Within r2SCAN shifted to the HSE06 gap, O6 Rb2 Se2 Sr1 [R-3m] is found to have a refractive index at long wavelengths of 1.71, an electronic permittivity of 2.91, a refractive index at 589 nm of 1.73, a birefringence at long wavelengths of 0.127, a birefringence at 589 nm of 0.137 and a Abbe number of 42.